Crystal & Space group & Case & Functional & Average nearest-neighbor distance [angstrom] & Shortest Cu–neighbor distance in the first coordination shell [angstrom] & Longest Cu bond length in the first coordination shell [angstrom] \\
\hline
ordered CuIn0.25Ga0.75O2 & #12 & ε_biax = +1.6% in the (001) plane, all other strains zero & LDA & 1.885 & 1.832 & 1.847 \\